Simulation summary

compound & space group & system & functional & lowest zone-center optical phonon frequency (negative if imaginary) [cm^-1] \\
\hline
InScN2 & R-3m, No. 166 & under biaxial strain of -3.6% in the (0001) plane, other dimensions fixed & LDA & 161.1 \\